First-principles data

Calculations on In-substituted wurtzite AlN (16.7% cation-site substitution) (biaxially strained (+1%) (0001) film, single Al₄₀In₈N₄₈ SQS, coherent polarization reversal through the layered hexagonal phase) with r2SCAN+rVV10 (remark: this method missed its lab check; real films switch at far lower fields) yield an intrinsic coercive field for forward switching, from the steepest slope of the energy path of 35.6 MV/cm and an intrinsic Ec from the steepest slope of the path (backward) of 35.6 MV/cm.
With HSE06//r2SCAN+rVV10, we obtain for a rearranged form of hydroxylated hexagonal La2O3(0001), with OH, after adsorbing 3.3 HCl per nm² (1.20 nm² cell) (remark: a rebuilt layer, which a real surface needn't reach) a valence band maximum of the slab's upper half relative to vacuum of -7.62 eV and a lowest empty level of the top half of the slab, measured from vacuum of -2.23 eV.
Calculations on the band of the umbrella of CH3 bonded to N (mixed with the antisymmetric deformation of CH3 bonded to Si; 2 modes per cell) at the reacting site after the step SiMe3(NMe2) → SiMe3* + NMe2* on clean silicon (100) surface with p(2×2) dimer buckling (slab model with a cell area of 1.2 nm²) with rev-vdW-DF2 (remark: the product may have lower forms) yield an intensity-weighted band center in the harmonic approximation of 1413 cm⁻¹.
With transition-state theory on r2SCAN+rVV10, we obtain for the reaction RuCp2 → C10H9Ru* + H* (by C-H scission, with the H going to the surface's N; RuCp2 = bis(cyclopentadienyl)ruthenium) at a full inhibitor layer of 3-hexyne (bound by hexyne → C6H9* + ½ H2; 2.8 per nm²), less one molecule per cell, on bare TiN(100) (1.78 nm² cell, gas at 10 Pa) (remark: not checked against measurements; the product can fall back, so it assumes a further step that takes 1 s; with estimated vibrations) a common logarithm of the net per-site reaction rate in s⁻¹ at 150 °C, competition from other reactions ignored of -15.1, a common logarithm of the net per-site reaction rate in s⁻¹ at 250 °C, competition from other reactions ignored of -14.5 and a common logarithm of the net per-site reaction rate in s⁻¹ at 350 °C, competition from other reactions ignored of -14.1.
With r2SCAN+rVV10, we obtain for a regular Sn-Al bond with added H near the interface of amorphous Al2O3 on SnO(001) (0.7 Å from interface 1 on the SnO side) (remark: one site in one model; the passivant doesn't stay bonded at the defect; the defect moves or rebonds away from this site; this method missed its lab check) an O–H bond length in charge state +1 of 0.983 Å, a harmonic wavenumber of the O-H stretching vibration for charge state +1 of 3393 cm⁻¹, an O-H stretching-mode wavenumber including anharmonicity, charge state +1 of 3108 cm⁻¹, an O-D stretch frequency in the harmonic approximation, charge state +1 of 2470 cm⁻¹ and an anharmonic O-D stretch wavenumber at charge state +1 of 2320 cm⁻¹.
With r2SCAN on r2SCAN+rVV10 geometries, we obtain for the reaction Si-O + HBr → Si-Br + H-O of one molecule with one Si-O bond in organosilicate glass (SiCOH) with 25% of its bridges as Si-CH₂-Si (Si₃₂C₁₆O₄₈H₃₂ model) (site selected as typical, Si–O distance 1.62 Å, first shell of 4 O for the attacked Si and 2 Si for the leaving O, Si–O–Si = 144°) (remark: barely checked against measurements; the glass is a bond-switching model; probably about 0.2 eV too low, to judge by coupled cluster on molecules; the attacked bond doesn't fully break) a transition-state energy relative to the gas-phase molecule and pristine glass of 1.79 eV and an activation barrier ΔE‡ referenced to the molecule's most stable precursor state at the bond of 1.25 eV.
Calculations on the reaction Ni(dmap)* → Ni* + dmap* on Si-terminated NiSi2(111) (dmap: 1-dimethylamino-2-propoxide) with r2SCAN+rVV10//rev-vdW-DF2 (remark: this method puts whole depositions too far uphill) yield a reaction energy for separately adsorbed reactants and products of 0.15 eV.
Calculations on the reaction CH3C(O)2CHC(CH3)O* → acac* + O* on Co(0001) (acac: acetylacetonate) with optB88-vdW//rev-vdW-DF2 (remark: not checked against measurements) yield a reaction energy for separately adsorbed reactants and products of -0.86 eV.
Calculations on an In atom (with a share of the trapped electrons; neighbours O at 2.07, 2.14, 2.20, 2.28 and 2.43 Å; nearest metal In at 2.85 Å; 1.89 Å from the defect) at an O vacancy holding one H (charge -1; as H on metal; the missing O was bonded to 3 In; nearest metals In at 1.9 Å, In at 1.9 Å, In at 2.0 Å, Zn at 2.9 Å and Ga at 3.5 Å) in non-crystalline InGaZnO₄ formed by cooling at 3 kelvin per picosecond with LAK on r2SCAN geometries (remark: such values missed their lab check, which had only other elements; a learned potential made the glass; metals trap two of the electrons, and in HSE06 such forms are almost never as stable as charge +1; includes a lasting rearrangement of the glass; the sign means little, as η is near 1) yield a ¹¹⁵In NMR quadrupolar coupling parameter C_Q of -118 MHz and an electric field gradient asymmetry parameter of 0.97.
With PBE0-D3(BJ)//ωB97X-D3(BJ), we obtain for the vapor-phase elimination of atomic Cl from HfCl₃(O₂CH) to give HfCl₂(O₂CH) (remark: not checked against measurements) a 0 K bond dissociation energy of 5.13 eV.
With harmonic transition-state theory on r2SCAN+rVV10//rev-vdW-DF2, we obtain for the surface reaction SiH₂I(a) → SiH₂(a) + I(a) on the Si termination of TiSi(210) (unit cell axes b < c < a) (remark: the same calculation in rev-vdW-DF2 missed its lab check on barriers; the saddle has no imaginary mode on a rigid slab) a log10 of the rate constant of the forward reaction in s⁻¹ at 200 °C of 11.3, a log10 of the rate constant of the forward reaction in s⁻¹ at 300 °C of 11.5, a log10 of the rate constant of the forward reaction in s⁻¹ at 400 °C of 11.6 and a log10 of the backward rate constant in site⁻¹ s⁻¹ at 300 °C and unit coverages of 10.9.
With transition-state theory on r2SCAN+rVV10, we obtain for tricarbonyl(1,3-cyclohexadiene)ruthenium adsorbed on a full inhibitor layer of bis(dimethylamino)dimethylsilane (bound by SiMe2(NMe2)2 + H* → SiC4H12N* + C2H7N; 2.1 per nm²), less one molecule per cell, on amorphous SiO₂ with 4.1×10¹⁴ OH/cm² (lateral cell area 1.45 nm², under 10 Pa of gas) (remark: not checked against measurements; one patch of a glass that a learned potential made; the reference layer relaxed to a lower form; the slab has a lower form; with estimated vibrations) a log10 of the fractional coverage of physisorbed or chemisorbed intact molecules in equilibrium with the gas at 250 °C, not counting reactions of -8.2.
Calculations on the gas-phase reaction Ru(dmp)3 → Ru(dmp)2 + dmp (dmp: 3-dimethylaminopropyl) with ωB97M(2)//PBE0-D3(BJ) (remark: not checked against measurements) yield an enthalpy of bond dissociation at 298 K of 196.7 kJ/mol.
Calculations on an O atom (bonded to 2 In and 1 Ga at 1.84 to 2.15 Å) (the higher in coupling of 2 such) in non-crystalline In–Ga–Zn oxide with [In]:[Ga]:[Zn] = 3:1:1 (undefected host, quenched structure no. 2) with LAK on r2SCAN geometries (remark: such values missed their lab check; a learned potential made the glass) yield a nuclear quadrupole coupling constant C_Q of ¹⁷O of 3.86 MHz.
Calculations on the reaction Co(cyclo[C(CHCH3)CHCHCHCH])(EtCp)* → Co(EtCp)* + cyclo[C(CHCH3)CHCHCHCH]* on Si-terminated CoSi2(111) with optB88-vdW//rev-vdW-DF2 (remark: the same calculation in rev-vdW-DF2 missed its lab check; the saddle is mainly another motion than the bond's breaking) yield an activation energy from the adsorbed reactant of 1.81 eV.
Calculations on 1 ML pseudomorphic Nb/Ta(110) with PBEsol (remark: the added element's arrangement is assumed) yield a work function of 4.63 eV.